## Co on W's site beside an adatom of H in free-standing monolayer 2H-WS2
HSE06 results
remark: such sites, shapes and spins missed their lab check
nearest-neighbor Co–S distance in charge state -2: 2.19 angstrom
atomic charge of Co by Bader partitioning, total charge -2: 0.59 e
nearest-neighbor H–S distance in charge state -2: 1.35 angstrom
elevation of the hydrogen atom above the sheet's outer plane of atoms with charge -2: 1.10 angstrom
atomic charge of H by Bader partitioning, total charge -2: -0.04 e